Task: estimate the DFT-LDA result for a sheet of VSnS2Se2.
Answer: enthalpy of formation -0.50 eV atom⁻¹

Task: estimate the DFT (PBEsol) result for AlB5N6 in No. 146 (under 2 GPa).
Answer: directional harmonic mean hole mass ⟨1/mh*⟩⁻¹ 0.758 mₑ